Computed values

formula & space group & method & result \\
\hline
rhombohedral Cs$_{7}$Pb$_{7}$O$_{9}$(BO$_{3}$) & R3, #146 & r²SCAN & density 5.94 g/cm³; energy above competing phases 45 meV/atom; cohesive energy 3.89 eV/atom \\
monoclinic Sr$_{2}$AgCu$_{2}$V$_{3}$O$_{12}$ & C2/c, #15 & r²SCAN+U & bulk modulus 79 GPa \\